DFT results

formula  symmetry  system  experimental value  theory  remark  surface formation energy [J/m^2]
orthorhombic PtPdGeSi  Pmn21  (100) surface plane, 7.2-Å-thick slab  -  PBE  -  1.2
Al5P2As3  I-4m2  (100) surface, 4.0 Å film  -  PET-MAD-S 1.6+D3(BJ) (machine-learned potential)  -  0.8
rhombohedral CdZnSe2  R3m  (11-20) surface plane, 8.3-Å-thick slab  -  PET-OMat-S (machine-learned potential)  -  0.2
tetragonal NbNiSi  P42/mmc  (101) surface plane, 6.6-Å-thick slab  -  PBE  -  1.6
tetragonal Sc2AlN3  I4/mmm  (110) surface plane, 4.4-Å-thick slab  -  MACE-MPA-0 (machine-learned potential)  -  0.9
orthorhombic InGa2P3  Imm2  (010) surface plane, 11.8-Å-thick slab  -  revPBE  doubtful: it includes the strain energy of another functional's geometry  0.6
FeMoAs2  Pmn21  (100) surface, 6.7 Å film  -  PBE  -  1.4
modderite (cobalt arsenide)  -  (010) surface plane, 7.0-Å-thick slab  -  PBE  -  1.2
fcc copper  -  (111) surface plane, 10.3-Å-thick slab  Cu (Fm-3m): mean surface energy 1.72 J/m² (polycrystal)  PBEsol  -  1.7
orthorhombic bismuth indate  Pnma  (100) surface plane, 9.1-Å-thick slab  -  PBEsol  doubtful: it includes the strain energy of another functional's geometry  0.9
orthorhombic AuCu2Al  Pmmm  (110) surface plane, 6.6-Å-thick slab  -  PBEsol  -  1.1
trigonal CoNiAs2  P-3m1  (11-20) surface plane, 7.2-Å-thick slab  -  PBEsol  doubtful: it includes the strain energy of another functional's geometry  1.3
trigonal InGaNAs  P3m1  (11-20) surface plane, 7.6-Å-thick slab  -  MACE-MPA-0 (machine-learned potential)  -  0.4
rhombohedral CoCuSi4  R-3m  (11-20) surface plane, 5.8-Å-thick slab  -  PBEsol  doubtful: it includes the strain energy of another functional's geometry  1.6
tetragonal CsK  P4/mmm  (101) surface plane, 11.7-Å-thick slab  -  PBE  doubtful: it includes the strain energy of another functional's geometry  0.1
cubic AuSn2  Fm-3m  (111) surface plane, 7.7-Å-thick slab  -  PBEsol  -  0.5
GaB2N3  Imm2  (100) surface, 8.2 Å film  -  PET-OMat-S (machine-learned potential)  -  1.4
HfPtGe2  Pmn21  (100) surface, 7.7 Å film  -  r2SCAN+rVV10  doubtful: it includes the strain energy of another functional's geometry  1.7
monoclinic CuAu  C2/m  (010) surface plane, 9.6-Å-thick slab  -  PET-MAD-S 1.6 (machine-learned potential)  -  1.3
orthorhombic dicesium trisulfide  Cmc21  (100) surface plane, 15.7-Å-thick slab  -  PET-MAD-S 1.6 (machine-learned potential)  -  0.2
trigonal GaAl2Sb3  P3m1  (11-20) surface plane, 6.6-Å-thick slab  -  PBE  -  0.5
InTe  Fm-3m  (001) surface, 6.3 Å film  -  PBE  -  0.1
NiSb2  Pnnm  (100) surface, 5.2 Å film  -  PBE  -  1.1
rhombohedral iron(III) oxide  R-3c  (0001) surface plane, 8.8-Å-thick slab  Fe2O3 (haematite, R-3c): mean surface energy 1.357 J/m² (surface free energy in vacuo)  PBE+U  doubtful: it includes the strain energy of another functional's geometry  1.2